| crystal | space group | theory | semilocal electron affinity [eV] | semilocal ionisation energy [eV] |
|---|---|---|---|---|
| triclinic Hg2Mo2O7 (1 1 -1) | P-1 | r2SCAN+rVV10 | 5.00 | 7.23 |